DFT results

Calculations on TbNi₂Ge₂ (P4/nmm) with a learned potential, quasi-harmonic to first order, on a structure that the potential relaxed and DFT didn't yield a thermal expansion along c at 300 K by a learned potential of 0.3 10⁻⁶/K. With a learned potential, quasi-harmonic to first order, on a structure that the potential relaxed and DFT didn't, we obtain for GdMo₂Al₄ (I4/mmm) a thermal expansion along c at 300 K by a learned potential of 8.3 10⁻⁶/K.